Calculated properties

| compound | space group | case | method | longest Si bond length in the first coordination shell [angstrom] | ΔV/V0 [%] |
|---|---|---|---|---|---|
| ordered Ge0.5Si0.5O2 | #65 | under 6 GPa pressure | GGA-PBEsol | 1.791 | -2.178 |